{"compound": "the reaction SiH3CH3* → CH3* + SiH3* on Si-terminated tetragonal MoSi2(112) precovered with 6.5 CH3 per nm²", "system": "1.24 nm² cell", "method": "rev-vdW-DF2", "remark": "the layer has a lower arrangement that the search missed; the barrier may be far too high, as the path may not begin at the reactant's lowest pose; the surface itself rearranges; counts from the reactant's rearranged layer; the top may be too high, as its layer is in a higher form than the reactant's; may include a further rebuilding of the surface", "breaking C-Si bond distance at the TS [Å]": 2.24, "imaginary frequency of the transition state (magnitude, rigid slab) [cm⁻¹]": 235, "Bader charge on the adsorbate in the transition state (net) [e]": -0.20, "ZPVE correction to the forward barrier height [eV]": -0.02}
{"compound": "reaction vtms* → Si(CH3)3* + CH2CH* on Al/Cu-terminated θ-CuAl2(101)", "system": "vtms: vinyltrimethylsilane, SiC5H12", "method": "rev-vdW-DF2", "remark": "the surface itself rearranges", "breaking C-Si bond distance at the TS [Å]": 2.52, "imaginary frequency of the transition state (magnitude, rigid slab) [cm⁻¹]": 96, "Bader charge on the adsorbate in the transition state (net) [e]": -1.32, "ZPVE correction to the forward barrier height [eV]": -0.02}